[r²SCAN] Sc4Pd3Cu [P4/mmm]: mean atomic volume = 18 Å^3/atom
[r2SCAN+rVV10] chalcopyrite LiInTe2: bulk elastic modulus = 28 GPa